Computed values

amorphous InGaZnO4 (a-InGaZnO4), O atom (bonded to 3 In and 1 Zn; 3.40 Å from the defect) at interstitial H (charge -1; as a hydroxyl; nearest metals In at 2.5 Å, Ga at 2.6 Å, Ga at 2.7 Å, In at 2.8 Å and Ga at 2.9 Å)
functional: DFT-r2SCAN
remark: such values missed their lab check; a learned potential made the glass; metals trap two of the electrons, and in HSE06 such forms are almost never as stable as charge +1
quadrupole coupling C_Q of ¹⁷O: 2.95 MHz
field-gradient asymmetry η: 0.47

O vacancy with one H inside, in amorphous GaZnO (cation ratio Ga:Zn = 2:1), charge state +1, H bonded to two Ga atoms (1.68 and 1.73 Å), closest O 2.69 Å away from H
functional: DFT-r2SCAN
remark: a learned potential made the glass; this method's wavenumbers just missed their lab check
highest harmonic wavenumber of H: 1502 cm-1
Bader charge of H: -0.43 e

conversion of molecularly adsorbed H2 to 2 surface-bound H atoms on Si-terminated MoSi2(112) (tetragonal phase, preadsorbed H areal density 9.7 nm⁻²), surface cell area 1.24 nm²
functional: harmonic transition-state theory on r2SCAN+rVV10//rev-vdW-DF2
remark: the same calculation in rev-vdW-DF2 missed its lab check on clean surfaces' barriers; the barrier may be too high, as the path starts above the reactants' lowest state; the surface itself rearranges; the layer rearranges into a higher form than its reference, and a lower one may exist; DFT didn't follow the whole path
log10 of the forward rate constant in s⁻¹ (200 °C): -4.3
log10 of the forward rate constant in s⁻¹ (300 °C): -1.8
log10 of the forward rate constant in s⁻¹ (400 °C): 0.0
log10 of the reaction probability per collision from the gas (300 °C, if the layer doesn't block it): -13.2

Sc(C2H5)I2* + H* -> ScI2* + C2H6* on Al/Sc-terminated Al3Sc (111)
functional: rev-vdW-DF2
remark: the saddle is only one stage's, and another may be higher; DFT didn't follow the whole path
Sc-C distance in the transition state (breaking bond): 2.33 Å
C-H distance in the transition state (forming bond): 1.63 Å
magnitude of the transition state's imaginary frequency (rigid slab): 837 cm-1
net Bader charge on the adsorbate in the transition state: -0.67 e
zero-point correction to the forward barrier: -0.01 eV

bixbyite In2O3 (Ia-3), Sc on In's site, charge +1, spin 1/2, on the In site with 6 O at a mean 2.19 Å, about C1 symmetry, nucleus: Sc with 6 O at 2.06 to 2.21 Å, part of the defect, 2.19 Å from the atom with the most spin
functional: DD-PBE0 on HSE06 geometries
remark: transition-metal guests' couplings missed their lab check
isotropic ⁴⁵Sc hyperfine coupling a: -16.4 MHz
axial ⁴⁵Sc hyperfine coupling b (A∥ = a + 2b): -0.50 MHz

one Hf atom on free-standing monolayer 1H-MoS2 with a vacancy of one Mo and three of its S neighbours (cut from the upper face), where it lands from above
functional: r2SCAN+rVV10
remark: this method missed its lab check
height above the sheet's mid-plane: -0.15 Å

atomic B on the Si-terminated CoSi2(111) surface, 2.0 B atoms/nm², most stable site
functional: rev-vdW-DF2
largest displacement of a host atom: 0.27 Å
strain energy of the host lattice: 0.65 eV

gas-phase dissociative ionization e⁻ + HfMeF2 → HfF2⁺ + CH3 + 2 e⁻
functional: r2SCAN-D4//ωB97X-D3(BJ)
remark: not checked against measurements
thermochemical threshold energy at 0 K: 10.59 eV

Pca2₁ HfO2 with 12.5% Cr on cation sites, compensated by vacancies on 3.12% of O sites, stress-free, Hf28Cr4O62 SQS supercell, one configuration
functional: DFT-HSE06
remark: not checked against measurements
mean optical permittivity: 4.45

vacant O site with fluorine introduced, located close to where amorphous Al2O3 meets the (001) face of bixbyite In2O3, 0.0 Å deep in bixbyite-phase In2O3, relative to interface 1
functional: DFT-HSE06
remark: one site in one model
net spin moment (charge state +1): 0.00 μB
length of the F atom's shortest bond, to Al (charge state +1): 1.78 Å
intrinsic atomic orbital (IAO) charge of the F atom (charge state +1): -0.51 e

α-quartz SiO2 (P3221, trigonal), complex of an O self-interstitial and Sn at the Si position (O_i–Sn_Si), charge +2, spin 1, about C1 symmetry, nucleus: O with 1 Si at 1.62 Å and 1 Sn at 1.94 Å, 2.61 Å from the atom with the most spin
functional: PBEsol on HSE06 geometries
isotropic ¹⁷O hyperfine coupling a: -3.25 MHz
axial ¹⁷O hyperfine coupling b (A∥ = a + 2b): -3.89 MHz
quadrupole coupling eQVzz/h of ¹⁷O: -5.52 MHz
net spin on the atom (in its Voronoi cell): 0.046 electrons

monoclinic HfO2 (P21/c, monoclinic), complex of the H interstitial and the F interstitial (H_i–F_i), charge -1, spin 1/2, about C1 symmetry, nucleus: Hf with 7 O at 2.07 to 2.25 Å, 3.19 Å from the atom with the most spin
functional: DD-PBE0 on HSE06 geometries
remark: this charge is never the stable one
net spin on the atom (in its Voronoi cell): 0.158 electrons

gas-phase EI fragmentation TaCl4(OAc) + e⁻ → [OAc]⁺ (rearrangement ion) + TaCl4 + 2e⁻
functional: PBE0-D3(BJ)//ωB97X-D3(BJ)
remark: not checked against measurements
thermochemical threshold energy at 0 K: 12.01 eV

CH3NC(CH3)NCH* on Ru(0001)
functional: rev-vdW-DF2
shortest bond from adsorbate C to surface Ru: 2.03 Å
shortest bond from adsorbate N to surface Ru: 2.12 Å
longest C-N bond length within the adsorbate: 1.46 Å
C-C bond length within the adsorbate: 1.49 Å

initially unpassivated nickel (100) surface with nitrogen adsorbed to an areal density of 4.2 atoms/nm², reaction 1/2 N2(g) → N(surface), 0.96 nm² surface cell
functional: r2SCAN+rVV10
remark: this method missed its lab check; its electronic state is in doubt
mean reaction energy (from zero up to this coverage): -1.18 eV
mean reaction energy (from 1.0 per nm² up to this coverage): -1.18 eV

HCl adsorbed on Ir(111)-(2×2)-O with 0.25 ML O in fcc hollows, molecular adsorbate, areal density 0.98 nm⁻²
functional: RPBE
remark: not checked against measurements; at best metastable, as a reacted form is lower in r2SCAN+rVV10
adsorption energy (negative if bound): -0.06 eV

gaseous [Zr(OH)4]2
functional: PBE0-D3(BJ)
dipole moment: 1.21 D
HOMO energy: -8.33 eV
theoretical HOMO-LUMO gap: 7.79 eV
zero-point energy: 271.3 kJ/mol
standard entropy at 298 K: 594 J/(mol K)
harmonic wavenumber of the strongest infrared band: 283 cm-1

a-Si3N4 surface bearing 4.3 NH2 groups and 4.3 NH groups per nm², reaction N-H* + AlHMe2 → N-AlHMe* + CH4 (AlHMe2 = hydridodimethylaluminium), 1.16 nm² supercell
functional: ωB97M-V//r2SCAN+rVV10
remark: r2SCAN+rVV10 missed its lab check on barriers; a higher saddle may lie on the way; its edge-sharing tetrahedra may be unusually reactive; one patch of a glass that a learned potential made; the slab has a lower form
activation barrier (from the adsorbed state): 1.39 eV
transition-state energy (relative to the separated reactants): -0.49 eV

reaction cyclo[C(CH2CH3)CH2CH2CHCH]* → EtCpH* + H* on Al/Ni-terminated NiAl(110), EtCpH: 1-ethylcyclopentadiene
functional: harmonic transition-state theory on optB88-vdW//rev-vdW-DF2
remark: the same calculation in rev-vdW-DF2 missed its lab check on barriers
log10 of the forward rate constant in s⁻¹ (200 °C): 7.8
log10 of the forward rate constant in s⁻¹ (300 °C): 8.8
log10 of the forward rate constant in s⁻¹ (400 °C): 9.6
log10 of the backward rate constant in s⁻¹ (300 °C, per site at unit coverages): 8.9

initially bare Cu(100), after adsorbing 15.8 Br per nm², 1.01 nm² cell
functional: r2SCAN+rVV10
remark: a rebuilt layer, which a real surface needn't reach; from a provisional projection
mean Br-Cu ICOHP (added Br bonded to 3 Cu): -1.50 eV
mean Br-Cu bond order ICOBI (added Br bonded to 3 Cu): 0.22

gas-phase ligand-exchange reaction SiH2Cl2 + Zn(C2H5)2 → SiHCl2CH2CH3 + ZnH(C2H5)
functional: ωB97M-V//ωB97X-D3(BJ)
remark: not checked against measurements
activation enthalpy at 298 K (from separated reactants, singlet path): 98.9 kJ/mol

isolated B⁰–Y⁰ atom pair, lowest-energy state found, separate α and β spatial orbitals
functional: scalar-relativistic CCSD(T)
remark: unlike r2SCAN's
net number of unpaired spins (0.35 Å apart): 0.00
net number of unpaired spins (1.8 Å apart): 0.00

baddeleyite (ZrO2), O self-interstitial (O_i), charge +1, spin 1/2, about C1 symmetry, nucleus: O with 1 O at 1.36 Å and 3 Zr at 2.20 to 2.38 Å, 1.36 Å from the atom with the most spin
functional: DD-PBE0 on HSE06 geometries
remark: this charge is never the stable one
isotropic ¹⁷O hyperfine coupling a: -18.1 MHz
axial ¹⁷O hyperfine coupling b (A∥ = a + 2b): -34.3 MHz
quadrupole coupling eQVzz/h of ¹⁷O: -15.3 MHz
net spin on the atom (in its Voronoi cell): 0.174 electrons

amorphous SiO2 sandwiched between Ru(0001) electrodes with 1.1 additional O atoms/nm², Ru atom (bonded to 9 Ru at 2.55 to 2.75 Å; in the electrode's outer plane) in a stack
functional: PBEsol ΔSCF on r2SCAN geometries
remark: atoms' shifts narrowly missed their lab check; one small model of the interface
difference of the Ru 3d binding energy from that of gaseous RuO4 (the solid's counted from the Fermi level, and the gas's from the vacuum level): -15.01 eV
core-level Ru 3d binding-energy shift (relative to the mean line inside the electrode): -0.42 eV
initial-state part of the Ru 3d shift (relative to the mean line inside the electrode): -0.27 eV
final-state (screening) part of the Ru 3d shift (relative to the mean line inside the electrode): -0.15 eV

HfI3 → HfI2 + I (gas phase)
functional: B2GP-PLYP-D3(BJ)//ωB97X-D3(BJ)
remark: not checked against measurements; includes a large, rough spin-orbit shift
bond dissociation energy at 0 K: 3.81 eV

unsupported (210) nanosheet comprising 5 cationic layers of antipolar Pbca-Hf0.5Zr0.5O2, hkl relative to a 10.0 Å × 5.2 Å × 5.1 Å cell, alternating Hf and Zr cation planes, unpassivated
functional: r2SCAN on r2SCAN+rVV10 geometries
remark: not checked against measurements
surface energy (mean of both faces): 1.80 J/m²
energy relative to the bulk monoclinic (P21/c) phase: 866.0 meV per cation
energy of the crystal that it was cut from relative to the bulk monoclinic (P21/c) phase: 41.3 meV per cation
magnitude of the difference between its faces' vacuum levels: 0.20 eV

reaction Ti(NH2)(Cp)* → TiCp(NH)* + H* on N/Ti-terminated TiN(100)
functional: harmonic transition-state theory on RPBE//rev-vdW-DF2
log10 of the forward rate constant in s⁻¹ (200 °C): 2.8
log10 of the forward rate constant in s⁻¹ (300 °C): 4.5
log10 of the forward rate constant in s⁻¹ (400 °C): 5.8
log10 of the backward rate constant in s⁻¹ (300 °C, per site at unit coverages): 7.0

the gas-phase reaction Si(NH2)3(NMe2) → Si(NH2)3 + NMe2
functional: ωB97M(2)//PBE0-D3(BJ)
remark: not checked against measurements
bond dissociation enthalpy at 298 K: 424.1 kJ/mol

gas-phase dissociation Se(OH)(OEt) → Se(OH) + OEt
functional: CCSD(T)//ωB97X-D3(BJ)
remark: not checked against measurements; a structure keeps a stray imaginary mode
bond dissociation energy at 0 K: 2.52 eV

second intermediate in the aqueous cleavage of the Si-N bond of Si(SiH3)(NH2)2-NHSiH3 (a cluster model of silicon-rich nitride) by H3PO4, 3 further explicit waters, etchant at 1 mol/L, associative path; at this point: adduct
functional: ωB97M-V/SMD//B3LYP-D4
Si-N Wiberg bond order (bond to the leaving group): 0.78
intrinsic atomic orbital charge on the central Si: 1.37 e
intrinsic atomic orbital charge on the leaving N: -1.17 e
Si-O Wiberg bond order (new bond): 0.46

sapphire (Al2O3), complex of an O monovacancy and an O monovacancy (V_O–V_O), charge +1, spin 1/2, about Ci symmetry, nucleus: O with 4 Al at 1.83 to 2.01 Å, 3.57 Å from the atom with the most spin, mean of 2 alike
functional: PBEsol on HSE06 geometries
isotropic ¹⁷O hyperfine coupling a: -6.77 MHz
axial ¹⁷O hyperfine coupling b (A∥ = a + 2b): -1.58 MHz
quadrupole coupling eQVzz/h of ¹⁷O: 2.12 MHz
net spin on the atom (in its Voronoi cell): 0.016 electrons

gas-phase dissociative electron attachment e⁻ + SiMe3(nBu) → SiMe2(nBu)⁻ + CH3
functional: PBE0-D3(BJ)//ωB97X-D3(BJ)
remark: not checked against measurements
thermochemical threshold energy at 0 K: 3.00 eV